First-principles data

We ran r2SCAN+rVV10 on the reaction Hf(NMe2)4 → C8H23HfN4* + H* (by C-H scission; Hf(NMe2)4 = tetrakis(dimethylamido)hafnium) at a full inhibitor layer of benzenethiol (bound by PhSH → C6H5S* + ½ H2; 1.9 per nm²) on pristine Ru(0001) (1.57 nm² periodic slab model) (remark: the inhibitors move aside, over an unknown barrier) and found that its reacting C-H distance at the transition state is 2.21 Å, its reacting H-Ru distance at the transition state is 1.68 Å and its reacting C-Ru distance at the transition state is 3.77 Å.
When the reaction HfCp(NMe2)3 → C11H22HfN3* + H* (by C-H scission; HfCp(NMe2)3 = (cyclopentadienyl)tris(dimethylamido)hafnium) at a full inhibitor layer of (dimethylamino)dimethyl(octyl)silane (bound by SiMe2(nOct)(NMe2) → SiC12H28N* + ½ H2; 1.3 per nm²) on pristine Cu(111) (1.48 nm² periodic slab model) is calculated with r2SCAN+rVV10 (remark: the inhibitors move aside, over an unknown barrier), the reacting C-H distance at the transition state is 1.99 Å, the reacting H-Cu distance at the transition state is 1.75 Å and the reacting C-Cu distance at the transition state is 3.44 Å.
When the reaction Hf(NMe2)4 → C8H23HfN4* + H* (by C-H scission; Hf(NMe2)4 = tetrakis(dimethylamido)hafnium) at a full inhibitor layer of dichlorodimethylsilane (bound by SiMe2Cl2 → SiC2H6* + 2 Cl*; 2.0 per nm²) on pristine W(110) (1.48 nm² periodic slab model) is calculated with r2SCAN+rVV10 (remark: the inhibitors move aside, over an unknown barrier), the reacting C-H distance at the transition state is 1.65 Å, the reacting H-W distance at the transition state is 1.83 Å and the reacting C-W distance at the transition state is 2.70 Å.